DFT results

compound & space group & system & theory & remark & result \\
\hline
SiO$_2$ & P4$_1$2$_1$2 & low cristobalite, [110] uniaxial tensile loading, transverse and shear stresses relaxed & r²SCAN & the structure may change to another form before the highest stress; past the first instability in r2SCAN & transverse strain (along [001], at 52.5% tensile strain) -5.6 %; transverse strain (along [001], at 53.8% tensile strain) -4.7 % \\
hydroxylated monoclinic HfO2(001), with 7.6 bridging OH per nm² & - & N atom (bonded to 2 C, and to Hf of the surface) of intact adsorbed pyridine, coverage 0.95 per nm² & r2SCAN+rVV10 & - & bond length N-C 1.34 Å; bond length N-Hf (to the surface) 2.42 Å; height above the adsorbate-free surface's top heavy atom 1.1 Å \\
InSb & - & substitutional Re impurity at the In site (ReIn) & DD-RSH-CAM & - & distance from the Re atom to its nearest neighbour, Sb (charge +1) 2.65 Å; displacement of the Re atom from the lattice site (charge +1) 0.01 Å; distance from the Re atom to its nearest neighbour, Sb (charge 0) 2.59 Å; displacement of the Re atom from the lattice site (charge 0) 0.06 Å \\
AlN & P6$_3$mc & interstitial O atom at a perfect basal ⟨a⟩ screw dislocation, Burgers vector 1/3⟨11-20⟩, line along ⟨11-20⟩, core structure: shuffle set, in the middle of a six-membered ring, one defect per 12.4 Å of line & r²SCAN & - & distance from O to its nearest atom (in the bulk, charge 0) 1.47 Å; Löwdin charge of O (in the bulk, charge 0) -0.52 e; relaxation volume (in the bulk, charge 0) 9.2 Å³ \\
amorphous In-Ga-Zn oxide (In:Ga:Zn = 2:1:3) & - & O atom (bonded to 2 In, 1 Ga and 1 Zn; 3.32 Å from the defect) at interstitial H (charge +1; as a hydroxyl; nearest metals In at 2.7 Å, In at 2.8 Å, Zn at 2.8 Å, Zn at 2.8 Å and Ga at 3.1 Å) & r²SCAN & such values missed their lab check; a learned potential made the glass; includes a lasting rearrangement of the glass & quadrupole coupling C_Q of ¹⁷O -2.08 MHz; field-gradient asymmetry η 0.39 \\
monoclinic ZrO2 & P21/c & Ni on Zr's site, net spin 1 μB at charge +1 and 2 μB at charge 0 & DD-r2SCAN & the same atoms are lower as another defect; the host also self-traps holes; such values missed their lab check & vertical photoionization energy (hole release from charge +1) 2.16 eV \\
diamond(100)-2×1 with two H per surface dimer, one on each atom & - & etch step (*C)2(*CH)CH + Cl(g) → (*C)2(*CH)C• + HCl(g) (Cl• taking H), in-plane supercell area: 1.01 nm2 & rev-vdW-DF2//r2SCAN+rVV10 & not checked against measurements; without the halogen atom's spin-orbit coupling & reaction energy (from the separated reactants to the separated products) 0.04 eV \\
CdTe & - & substitutional P impurity at the Te site (PTe), lowest-energy structure taken separately for each charge & r²SCAN & not checked against measurements & relaxation volume (charge -1, Fermi level at the valence band top) -23.8 Å³; relaxation volume (charge -1, Fermi level at the conduction band bottom) -36.6 Å³; slope of the formation energy with tensile biaxial strain in the (001) plane (charge -1, Fermi level at the valence band top) 39 meV/%; slope of the formation energy with tensile strain under uniaxial stress along [110] (charge -1, Fermi level at the valence band top) 20 meV/% \\
4H-SiC & P63mc & F on C's site next to Sc on Si's site, in its lowest form at each charge & HSE06 & not checked against measurements & change in formation energy at a hydrostatic volume change of -1.5% (charge +1, Fermi level at the valence band top) 246 meV; change in formation energy at a hydrostatic volume change of +1.5% (charge +1, Fermi level at the valence band top) -244 meV; change in formation energy at +2% biaxial strain in the (001) plane (charge +1, Fermi level at the valence band top) -502 meV; change in formation energy at -1% strain under uniaxial stress along [100] in the most favourable orientation (charge +1, Fermi level at the valence band top) 147 meV; change in formation energy at +1% strain under uniaxial stress along [100] in the most favourable orientation (charge +1, Fermi level at the valence band top) -96 meV \\
amorphous In-Ga oxide (In:Ga = 3:1) & - & O atom (bonded to 3 In and 1 Ga; 3.04 Å from the defect) at interstitial H (charge +1; as a hydroxyl; nearest metals In at 2.7 Å, In at 2.7 Å, In at 2.8 Å, In at 2.9 Å and In at 3.0 Å) & HSE06 on r2SCAN geometries & such values missed their lab check; a learned potential made the glass; includes a lasting rearrangement of the glass & quadrupole coupling C_Q of ¹⁷O 3.67 MHz \\
N-for-O substitution with extra F near the interface of a-SiO$_2$ capping a-InGaZnO$_4$ (model 2) & - & depth in a-InGaZnO$_4$ = 3.5 Å, relative to interface 1 & HISS & one site in one model; shallow levels aren't counted; includes a wider rearrangement of the stack; its depth differs with its charge & stable charge with the Fermi level at the VBM of amorphous InGaZnO4 6 e \\
HfC & Fm-3m & Fe migration by the interstitial mechanism & r²SCAN & - & Bader charge of Fe (in the lowest state) 0.43 e; magnetic moment of Fe (in the lowest state) 2.07 μB; relaxation volume (in the lowest state) 17.5 Å³; shortest Fe-C distance (in the lowest state) 1.96 Å; shortest Fe-Hf distance (in the lowest state) 2.34 Å \\
hydroxylated h-La$_2$O$_3$(0001) with 10.0 OH nm⁻² & - & surface O atom (bonded to H and 2 La, and to Al of the adsorbate; donating an H bond to O; 0.1 Å above the adsorbate-free surface's top heavy atom) beside the adsorbed product of the step O-H* + AlMe2(OiPr) → O-AlMe(OiPr)* + CH4, adsorbate coverage of 0.83 per nm² & r2SCAN ΔSCF on r2SCAN+rVV10 geometries & its lab check passed, but had no case like this; one of several forms of this termination; the surface is metastable, as it has a lower form; the substrate's O line converged slowly; the product may have lower forms; a little less sure, as it converged slowly & core-level O 1s binding-energy shift (relative to the substrate's own line) 3.11 eV; final-state (screening) part of the O 1s shift (relative to the substrate's own line) 1.53 eV \\
the reaction SiH2I* → SiH2* + I* on Co/Si-terminated CoSi2(110) & - & - & rev-vdW-DF2 & this method missed its lab check & activation barrier from the adsorbed reactant 0.04 eV \\
Ga$_2$O$_3$ with an amorphous structure & - & O atom (bonded to 3 Ga; 3.90 Å from the defect) at interstitial H (charge -1; as H on metal; nearest metals Ga at 1.5 Å, Ga at 2.5 Å, Ga at 2.8 Å, Ga at 3.0 Å and Ga at 3.2 Å) & LAK on r2SCAN geometries & such values missed their lab check; a learned potential made the glass; usually not the lowest form at this charge; includes a lasting rearrangement of the glass & quadrupole coupling C_Q of ¹⁷O 5.17 MHz \\
heavily doped AlP (F-43m) with 1.56% substitution of P by Se ([Se] = 3.8×10²⁰ cm⁻³) & - & periodic charge-neutral doping, pristine r2SCAN lattice constants, SOC not included & LAK on r2SCAN geometries & not checked against measurements & shift on doping of the lowest level into which the conduction band edge splits -0.098 eV; spectral weight of the lowest level into which the conduction band edge splits 32 %; shift on doping of the second-lowest level into which the conduction band edge splits 0.005 eV; spectral weight of the second-lowest level into which the conduction band edge splits 67 % \\